compound & space group & case & theory & change in total magnetic moment of the cell on adding one B atom [μ_B] \\
\hline
V3GaC2 & P63/mmc & interstitial B & r²SCAN & 0.00 \\
Hg2CdSe3 & Cc, No. 9 & boron interstitial & r2SCAN+rVV10 & 0.00 \\